Computed values

Task: estimate the r²SCAN+rVV10 result for the band of the umbrella of CH3 bonded to C (mixed with the wag of CH2 bonded to C and N; 6 modes per cell) at the reacting site after the step Hf(NEtMe)4 → Hf(NEtMe)3* + NEtMe* on clean β-Si3N4(0001) surface (cell area 1.5 nm²) (remark: such values missed their lab check in r2SCAN+rVV10; the product may have lower forms).
Answer: ω_harm (lowest mode of the band) 1366 1/cm, highest harmonic normal-mode frequency within the band 1395 1/cm, harmonic frequency (E ⊥ surface) 1382 1/cm and harmonic wavenumber for an electric field parallel to the surface 1375 1/cm

Task: estimate the r²SCAN+rVV10 result for the band of the bend of GeH bonded to three Ge (2 modes per cell) at the reacting site before the step SiH4(g) → SiH3* + H* (at two bonded surface atoms (bare Ge and bare Ge)) on otherwise H-covered Ge(110) (1.4 nm² cell).
Answer: ω_harm (lowest mode of the band) 566 1/cm and highest harmonic normal-mode frequency within the band 580 1/cm

Q: What does r²SCAN+rVV10 give for the band of the Si-Cl stretch of Cl bonded to Si (mixed with the motion of the slab's own bonds; 2 modes per cell) at the reacting site after the step SiH2Cl2(g) → SiH2Cl* + Cl* (at the two atoms of one dimer (bare Si and bare Si)) on Si(001)-(2×1) surface terminated with hydrogen except at the reaction site (cell area 2.4 nm²) (remark: the product may have lower forms)?
A: The ω_harm (lowest mode of the band) is 526 1/cm and the highest harmonic normal-mode frequency within the band is 542 1/cm.

Q: What does r²SCAN+rVV10 give for the band of the bend of CH bonded to two C and Hf (the 6th highest in wavenumber of 6 such; 3 modes per cell) at the reacting site after the step O-H* + HfCp(NMe2)3 → O-Hf(C5H5)(NMe2)2* + HNMe2 on α-cristobalite SiO2(101) with 4.9 single silanols per nm² (1.6 nm² cell) (remark: such values missed their lab check in r2SCAN+rVV10; the product may have lower forms)?
A: The ω_harm (lowest mode of the band) is 807 1/cm and the highest harmonic normal-mode frequency within the band is 827 1/cm.

Task: estimate the r²SCAN+rVV10 result for the band of the bend of CH bonded to three C (mixed with the motion of the slab's own bonds; 8 modes per cell) at the reacting site after the step C-H* + MoO2Cl2 → C-MoO2Cl* + HCl on diamond (111) face with all top-layer carbon atoms singly terminated by hydrogen (cell area 0.9 nm²) (remark: the product may have lower forms).
Answer: ω_harm (lowest mode of the band) 1250 1/cm and highest harmonic normal-mode frequency within the band 1316 1/cm

Task: estimate the r²SCAN+rVV10 result for the band of the symmetric C-H stretch of CH3 bonded to Si (3 modes per cell) at the reacting site after the step N-H* + SiMe3(NMe2) → N-SiMe3* + HNMe2 on AlN(10-10) fully covered with Al–NH2 and N–H groups (one adsorbate per top-layer Al or N) (cell area 0.9 nm²) (remark: the product may have lower forms).
Answer: ω_harm (lowest mode of the band) 2992 1/cm and highest harmonic normal-mode frequency within the band 3024 1/cm

Task: estimate the r²SCAN+rVV10 result for the band of the bend of OH bonded to three Al (the higher in wavenumber of 2 such; 7 modes per cell) on hydroxylated α-Al2O3(0001), with 5.1 terminal OH and 5.1 bridging OH per nm² (1.4 nm² cell) (remark: such values missed their lab check in r2SCAN+rVV10).
Answer: ω_harm (lowest mode of the band) 1072 1/cm and highest harmonic normal-mode frequency within the band 1081 1/cm

Q: What does r²SCAN+rVV10 give for the band of the O-H stretch of hydrogen-bonded OH bonded to two Hf (3 modes per cell) on hydroxylated m-HfO2(-111) (2.3 terminal OH and 2.3 μ-OH per nm²) (cell area 1.3 nm²) (remark: such values missed their lab check in r2SCAN+rVV10)?
A: The ω_harm (lowest mode of the band) is 3112 1/cm and the highest harmonic normal-mode frequency within the band is 3117 1/cm.

Q: What does r²SCAN+rVV10 give for the band of the Si-Cl stretch of Cl bonded to Si (mixed with the motion of the slab's own bonds; 4 modes per cell) on (2×1)-reconstructed Si0.5Ge0.5(100) surface with each dimer atom capped by a single Cl (cell area 1.2 nm²) (remark: one random arrangement of the alloy)?
A: The ω_harm (lowest mode of the band) is 559 1/cm, the highest harmonic normal-mode frequency within the band is 575 1/cm, the harmonic frequency (E ⊥ surface) is 575 1/cm and the harmonic wavenumber for an electric field parallel to the surface is 560 1/cm.

Task: estimate the r²SCAN+rVV10 result for the band of the antisymmetric Ga-F stretch of F bonded to two Ga (mixed with the skeletal bend at Ga bonded to two F and three O; 4 modes per cell) on fluorinated β-Ga2O3(010), with 2.9 terminal F and 8.7 bridging F per nm² (cell area 1.4 nm²) (remark: such values missed their lab check in r2SCAN+rVV10; noisy force constants).
Answer: ω_harm (lowest mode of the band) 542 1/cm and highest harmonic normal-mode frequency within the band 552 1/cm

Q: What does r²SCAN+rVV10 give for the band of the antisymmetric Ru-O stretch of O bonded to three Ru (4 modes per cell) at the reacting site after the step O2 → O* + O* (O2 dissociates at its O-O bond) on bare Ru(0001) (1.0 nm² cell) (remark: such values missed their lab check in r2SCAN+rVV10; the product may have lower forms)?
A: The ω_harm (lowest mode of the band) is 392 1/cm and the highest harmonic normal-mode frequency within the band is 441 1/cm.

Q: What does r²SCAN+rVV10 give for the band of the symmetric N-H stretch of weakly hydrogen-bonded NH2 bonded to Ga (6 modes per cell) on (0001) surface of GaN with three quarters of the outermost gallium atoms bonded to NH2 and the remainder to NH3 (cell area 1.0 nm²) (remark: the slab has an unscreened polarization field)?
A: The ω_harm (lowest mode of the band) is 3430 1/cm and the highest harmonic normal-mode frequency within the band is 3457 1/cm.

Task: estimate the r²SCAN+rVV10 result for the band of the bend of CH bonded to three Si (2 modes per cell) at the reacting site before the step H* + H* → H2(g) (at an atom of a step's edge and the lower terrace's nearest (C-H and Si-H); with very narrow terraces) on H-covered 4H-SiC(0001) with bilayer steps (2.6 nm² cell).
Answer: ω_harm (lowest mode of the band) 965 1/cm, highest harmonic normal-mode frequency within the band 979 1/cm, harmonic frequency (E ⊥ surface) 979 1/cm and harmonic wavenumber for an electric field parallel to the surface 967 1/cm

Task: estimate the r²SCAN+rVV10 result for the band of the up-and-down vibration of H bonded to three W (mixed with the in-plane vibration of H bonded to three W; 2 modes per cell) at the reacting site after the step H2 → H* + H* (H2 dissociates at a bond to H) on pristine W(110) (cell area 1.1 nm²) (remark: such values missed their lab check in r2SCAN+rVV10; the product may have lower forms).
Answer: ω_harm (lowest mode of the band) 1253 1/cm and highest harmonic normal-mode frequency within the band 1258 1/cm

Q: What does r²SCAN+rVV10 give for the band of the O-H stretch of hydrogen-bonded OH bonded to two Sn (6 modes per cell) on hydroxylated rutile SnO2(110), with 4.7 terminal OH and 4.7 bridging OH per nm² (cell area 1.3 nm²) (remark: such values missed their lab check in r2SCAN+rVV10)?
A: The ω_harm (lowest mode of the band) is 2919 1/cm and the highest harmonic normal-mode frequency within the band is 2954 1/cm.